DFT results

formula, space group, system, functional, remark, E_f [eV]
ScAlGe, P4/nmm, "neutral vacant Al site (Va(Al)), 24-atom supercell, referenced to the pure elements", r2SCAN+SOC, -, 0.4
Hf3MoFe8, Cm, "neutral Hf vacancy (next to 12 Fe, 1 Hf and 3 Mo), 36-atom cell, from the pure elements", SevenNet-l3i5 (machine-learned potential), -, 3.7
Pd₁₄InSb, P4/mmm, "neutral Sb-on-Pd antisite (Sb(Pd)) (site 2 of 5), 32-atom supercell, referenced to the pure elements", PBEsol, -, -1.6
In₆AlP₂As₅, Cm, "neutral In-on-P antisite (In(P)) (next to 4 In), 42-atom supercell, referenced to the pure elements", r²SCAN, -, 2.5
Hf₅Ga₂C₃, P1̄, "neutral vacant Hf site (Va(Hf)) (site 3 of 3), 30-atom supercell, referenced to the pure elements", PET-OMAD-S (machine-learned potential), -, 5.2
TiWB2, Amm2, "neutral W vacancy, 28-atom cell, from the pure elements", HSE06, doubtful: it includes the strain energy of another functional's geometry, 4.5
ordered W₀.₅Mo₀.₅Se₂, R3m, "neutral W-on-Mo antisite (W(Mo)), 24-atom supercell, referenced to the pure elements", rVV10, -, 0.4
Cd₃B₂O₆, P1̄, "neutral vacant B site (Va(B)) (site 1 of 2), 44-atom supercell, referenced to the pure elements", PBEsol+D3, doubtful: it includes the strain energy of another functional's geometry, 8.9
ScZr4N, P-1, "neutral H interstitial, 36-atom cell, from the pure elements", MS1, doubtful: it includes the strain energy of another functional's geometry, -1.0
Mg3Ag4Al, R-3m, "neutral Ag vacancy (14-fold site), 32-atom cell, from the pure elements", HSE06, doubtful: it includes the strain energy of another functional's geometry, 0.8
Ga₂Al₃BAs₆, Pm, "neutral vacant Al site (Va(Al)) (site 2 of 3), 24-atom supercell, referenced to the pure elements", r²SCAN, -, 3.7
WO₃ (tungsten trioxide), P4̄2₁m, "neutral Cu in an interstitial position (Cuᵢ), supercell of 32 atoms, under tungsten-rich conditions", PET-MAD-S 1.6 (machine-learned potential), -, 1.3
ordered In₀.₁₂₅Al₀.₈₇₅P₀.₁₂₅As₀.₈₇₅, Cm, "neutral In-on-Al antisite (In(Al)) (site 2 of 5), 32-atom supercell, referenced to the pure elements", PET-OMAD-S (machine-learned potential), -, 0.6
CuGaSn2O6, R3, "neutral Ga vacancy, 40-atom cell, from the pure elements", SevenNet-l3i5 (machine-learned potential), -, 3.0
Ge₆SnSe₈, -, "neutral vacant Se site (Va(Se)) (next to 2 Ge and 1 Sn) in a sheet, 30-atom supercell, referenced to the pure elements", LDA, doubtful: it includes the strain energy of another functional's geometry, 1.4
MgTiPd, P4/nmm, "neutral vacant Mg site (Va(Mg)), 54-atom supercell, referenced to the pure elements", PBEsol, doubtful, 1.6
ordered PbSe₀.₅Te₀.₅, Pmmn, "neutral Pb-on-Te antisite (Pb(Te)), 32-atom supercell, referenced to the pure elements", r²SCAN, doubtful, 2.2
CaPdNi₃B, P6/mmm, "neutral vacant Pd site (Va(Pd)), 36-atom supercell, referenced to the pure elements", HSE06, doubtful: it includes the strain energy of another functional's geometry, 1.7
SnZr₂MoS₈, C2/m, "neutral Sn-on-Zr antisite (Sn(Zr)), 24-atom supercell, referenced to the pure elements", LDA, doubtful: it includes the strain energy of another functional's geometry, 3.7
Hf2BTe, R-3m, "neutral Te-on-B antisite, 28-atom cell, from the pure elements", PBEsol, -, 1.1
Cd₄Zn₂S₅Se, P3m1, "neutral vacant Cd site (Va(Cd)) (site 4 of 4), 36-atom supercell, referenced to the pure elements", HSE06, doubtful: it includes the strain energy of another functional's geometry, 4.9
SrRh6Ge3Si, P-6m2, "neutral C interstitial, 33-atom cell, from the pure elements", PBEsol, -, 2.0
V₂AgO₆, P1̄, "neutral vacant Ag site (Va(Ag)), 36-atom supercell, referenced to the pure elements", HSE06, doubtful: it includes the strain energy of another functional's geometry, 2.6
YRu₂Zn₂C, P4/mmm, "neutral Zn interstitial (Znᵢ), 24-atom supercell, referenced to the pure elements", PET-OMAD-S (machine-learned potential), -, 2.5